Simulation summary

amorphous multicomponent oxide with In, Ga and Zn cations in a mole ratio of 2:3:1, O atom (bonded to 3 Ga; 2.28 Å from the defect) at an O vacancy holding two H (charge +2; as one H on metal and a hydroxyl; the missing O was bonded to 2 In and 2 Ga; nearest metals Ga at 1.9 Å, Ga at 2.4 Å, In at 2.5 Å, In at 3.0 Å and In at 3.4 Å) by LAK on r2SCAN geometries (remark: such values missed their lab check; a learned potential made the glass) => ¹⁷O NMR quadrupolar coupling parameter C_Q 3.68 MHz
amorphous InZnO_x (In/Zn = 1/2), O atom (bonded to 2 In and 2 Zn; 3.02 Å from the defect) at an O vacancy holding one H (charge +1; as H on metal; the missing O was bonded to 2 In and 2 Zn; nearest metals Zn at 2.0 Å, In at 2.1 Å, Zn at 2.1 Å, In at 2.5 Å and Zn at 2.9 Å) by DFT-r2SCAN (remark: such values missed their lab check; a learned potential made the glass; the sign means little, as η is near 1) => ¹⁷O NMR quadrupolar coupling parameter C_Q 2.79 MHz, quadrupolar asymmetry 0.99
a-In2O3, O atom (bonded to 4 In; 3.12 Å from the defect) at interstitial H (charge -1; as a hydroxyl; nearest metals In at 2.5 Å, In at 2.7 Å, In at 2.8 Å, In at 2.9 Å and In at 2.9 Å) by LAK on r2SCAN geometries (remark: such values missed their lab check; a learned potential made the glass; it may ionize in a larger cell; metals trap two of the electrons, and in HSE06 such forms are almost never as stable as charge +1; includes a lasting rearrangement of the glass; the sign means little, as η is near 1) => ¹⁷O NMR quadrupolar coupling parameter C_Q 1.55 MHz
amorphous In-Ga-Zn oxide (In:Ga:Zn = 1:3:2), O atom (bonded to 2 In and 1 Ga; 3.25 Å from the defect) at an O vacancy (charge +2; the missing O was bonded to 1 In, 2 Ga and 1 Zn; nearest metals In at 2.1 Å, Zn at 2.3 Å, Ga at 2.4 Å, Ga at 2.4 Å and In at 2.8 Å) by LAK on r2SCAN geometries (remark: such values missed their lab check; a learned potential made the glass) => ¹⁷O NMR quadrupolar coupling parameter C_Q 3.89 MHz
amorphous multicomponent oxide with In, Ga and Zn cations in a mole ratio of 2:1:2, O atom (bonded to 1 In, 1 Ga and 1 Zn; 3.42 Å from the defect) at an O vacancy holding one H (charge +1; as H on metal; the missing O was bonded to 1 In and 3 Zn; nearest metals Zn at 1.9 Å, Zn at 2.3 Å, Zn at 2.5 Å, In at 2.8 Å and Zn at 3.8 Å) by LAK on r2SCAN geometries (remark: such values missed their lab check; a learned potential made the glass) => ¹⁷O NMR quadrupolar coupling parameter C_Q 4.92 MHz
amorphous multicomponent oxide with In, Ga and Zn cations in a mole ratio of 1:1:4, O atom (bonded to 1 Ga and 3 Zn; 2.72 Å from the defect) at an O vacancy with one H 3.8 Å away (charge -1; as H on metal; the missing O was bonded to 1 In, 1 Ga and 2 Zn; the metals nearest to the vacant site are Zn at 1.6 Å, In at 1.6 Å, Zn at 2.1 Å, Zn at 2.4 Å and Ga at 2.9 Å) by DFT-r2SCAN (remark: such values missed their lab check; a learned potential made the glass; it may ionize in a larger cell; metals trap two of the electrons, and in HSE06 such forms are almost never as stable as charge +1) => ¹⁷O NMR quadrupolar coupling parameter C_Q -2.61 MHz, quadrupolar asymmetry 0.63
amorphous multicomponent oxide with In, Ga and Zn cations in a mole ratio of 10:1:1, O atom (bonded to 3 In; 3.19 Å from the defect) at an O vacancy (charge 0; the missing O was bonded to 3 In and 1 Ga; nearest metals Ga at 1.7 Å, In at 1.9 Å, In at 2.4 Å, In at 2.9 Å and In at 3.5 Å) by HSE06 on r2SCAN geometries (remark: such values missed their lab check; a learned potential made the glass) => ¹⁷O NMR quadrupolar coupling parameter C_Q 6.27 MHz
amorphous GaZnO_x (Ga/Zn = 1/1), O atom (bonded to 2 Ga and 1 Zn at 1.80 to 1.95 Å), defect-free quenched configuration #6 by LAK on r2SCAN geometries (remark: such values missed their lab check; a learned potential made the glass) => ¹⁷O NMR quadrupolar coupling parameter C_Q 4.60 MHz
amorphous multicomponent oxide with In, Ga and Zn cations in a mole ratio of 5:1:6, O atom (bonded to 1 In, 1 Ga and 2 Zn; 3.65 Å from the defect) at interstitial H (charge +1; as a hydroxyl; nearest metals Zn at 2.4 Å, In at 2.5 Å, In at 2.6 Å, In at 2.7 Å and In at 3.0 Å) by DFT-r2SCAN (remark: such values missed their lab check; a learned potential made the glass; the structure isn't a minimum in HSE06) => ¹⁷O NMR quadrupolar coupling parameter C_Q -1.74 MHz, quadrupolar asymmetry 0.80
amorphous InGaO_x (In/Ga = 2/1), O atom (bonded to 1 In and 2 Ga; 3.43 Å from the defect) at an O vacancy holding one H (charge +1; as H on metal; the missing O was bonded to 1 In and 2 Ga; nearest metals In at 1.6 Å, Ga at 1.9 Å, Ga at 3.2 Å, In at 3.2 Å and Ga at 3.3 Å) by HSE06 on r2SCAN geometries (remark: such values missed their lab check; a learned potential made the glass; includes a lasting rearrangement of the glass) => ¹⁷O NMR quadrupolar coupling parameter C_Q 5.20 MHz
amorphous InGaO_x (In/Ga = 1/5), O atom (bonded to 1 In and 2 Ga; 3.30 Å from the defect) at interstitial H (charge -1; as a hydroxyl; nearest metals Ga at 2.6 Å, Ga at 2.6 Å, Ga at 2.8 Å, Ga at 2.8 Å and In at 3.0 Å) by LAK on r2SCAN geometries (remark: such values missed their lab check; a learned potential made the glass; the structure isn't a minimum in HSE06; metals trap two of the electrons, and in HSE06 such forms are almost never as stable as charge +1; includes a lasting rearrangement of the glass) => ¹⁷O NMR quadrupolar coupling parameter C_Q 5.97 MHz
amorphous InGaO_x (In/Ga = 1/2), O atom (bonded to 2 In and 2 Ga; 3.26 Å from the defect) at an O vacancy (charge 0; the missing O was bonded to 1 In and 2 Ga; nearest metals Ga at 1.5 Å, In at 1.9 Å, Ga at 2.4 Å, In at 3.2 Å and Ga at 3.6 Å) by HSE06 on r2SCAN geometries (remark: such values missed their lab check; a learned potential made the glass) => ¹⁷O NMR quadrupolar coupling parameter C_Q 3.33 MHz